| Formula | Space group | Theory | Result | measured |
|---|---|---|---|---|
| LaRhSn | Pnma | r2SCAN | bare Drude plasma energy 2.65 eV; smallest principal value of unscreened ħω_p 2.37 eV; energy of the lowest-lying plasmon 13.06 eV; percentage of solar radiation absorbed by an opaque slab 47 %; luminous transmittance T_lum for a 10 nm thin film 29 %; width of the hyperbolic region 0.00 eV | - |
| Y4N2S3 | Pnnm | r2SCAN | m_h* along c 0.86 mₑ; m*_h,a 1.3 mₑ | - |
| TiV6W5 | Immm | r2SCAN | mean atomic volume 14.5 Å^3/atom | - |
| B2Co5MgY2 | P4/mbm | r2SCAN | ⟨q_Bader⟩(Y) 1.52 e; ⟨q_Bader⟩(Mg) 1.54 e; ⟨q_Bader⟩(Co) -0.67 e; ⟨q_Bader⟩(B) -0.61 e | - |
| CoCrRh2 | Pmmm | r2SCAN | Cr 3d PDOS at E_F (states/eV/Cr atom) 0.74; Co 3d PDOS at E_F (states/eV/Co atom) 0.74; Rh 4d PDOS at E_F (states/eV/Rh atom) 0.66 | - |
| AgPO3 | P21/c | r2SCAN | elastic constant C44 25.4 GPa; elastic constant C55 19.7 GPa; elastic constant C66 12.0 GPa; elastic constant C15 6.6 GPa; elastic constant C25 3.6 GPa; elastic constant C35 8.0 GPa | - |
| CuPd3Sr2 | P6_3/mmc | r2SCAN | V_zz at the Sr nucleus -0.59 ×10²¹ V/m²; EFG asymmetry parameter η at the Sr site 0.00; Sr NQCC (absolute value) 4.34 MHz; highest pure quadrupole resonance frequency of strontium 0.724 MHz; V_zz at the Pd nucleus -11.7 ×10²¹ V/m²; EFG asymmetry parameter η at the Pd site 0.09 | - |
| LaNi2Zn3 | P6/mmm | r2SCAN | ρ × λ (worst axis) 15.9 ×10⁻¹⁶ Ω m² | - |
| TaTe6Zr2 | C2/m | r2SCAN+rVV10 | elastic constant C11 39.6 GPa; elastic constant C12 17.2 GPa; elastic constant C13 14.9 GPa; elastic constant C22 85.5 GPa; elastic constant C23 12.5 GPa; elastic constant C33 76.3 GPa | - |
| Bi2FeO8Pd3 | P-1 | r2SCAN+U | shortest Pd–O bond length 1.97 angstrom; shortest Fe–O bond length 1.99 angstrom; shortest Bi–O bond length 2.26 angstrom | - |
| Ra3S6Sc2 | I4/mmm | r2SCAN+rVV10 | E above hull 0.0 meV atom⁻¹; cohesive energy 5.20 eV per atom; mass density 5.05 g cm⁻³; ΔH_f (incl. SOC) -2.302 eV per atom | - |
| AsLi | P2_1/c | r2SCAN | G 19.7 GPa; elastic modulus 49.5 GPa; ν 0.26; mass density 3.76 g cm⁻³; bulk modulus (K) 32.6 GPa; Ranganathan–Ostoja-Starzewski anisotropy index 0.54 | density 3.77 g/cm³ (monoclinic, X-ray) |